First-principles data

Formula & Symmetry & Theory & Bulk modulus [GPa] \\
\hline
YSc$_3$Si$_6$Ge$_6$ & Cm & DFT (PBEsol) & 93 \\